DFT-r2SCAN run on Mn3Al3SiGe2 (Fmm2) finished: average distance d_avg from Ge to the 14 nearest atoms = 2.710 Å